{"formula": "AuCu2Co", "sg": "F-43m, cubic", "xc": "r²SCAN+rVV10", "calculated Eg [eV]": 0.00}
{"formula": "RuNi2Ge", "sg": "Fm-3m, cubic", "case": "using the RuNi2Sn cell parameters", "xc": "SCAN", "calculated Eg [eV]": 0.00}